## RbAlBiH (P3m1)
PBEsol+D3(BJ) results
calculated VBM–CBM gap: 0.65 eV

## Hf3Zr3AlBi2 (P-62m), neutral Zr-on-Bi antisite, 27-atom cell
HSE06 results
mean density of states in a window of roughly ±0.4 eV centred on EF: 0.433 states/eV per atom

## Zr7CrN8 (R-3m, No. 166), neutral vacancy on the zirconium sublattice (VZr) (site 1 of 4), 48-atom host supercell
HSE06 results
M_tot per cell: 7.378 μ_B
maximum site-projected spin moment: 2.541 μ_B

## (0 1 0)-oriented Hg2Zn2S3Se surface (Cm, No. 8), t_film = 6.0 Å
WC results
ionization potential (IP): 5.75 eV